Computed values

[RPA, on RPBE's structures] Ti2MoB6 (P6/mmm), (11-21) surface, sites: 1: adsorption energy of Cl in the RPA = -1.32 eV, adsorption energy of OH in the RPA = -1.13 eV, adsorption energy of Cl less that of OH in the RPA = -0.19 eV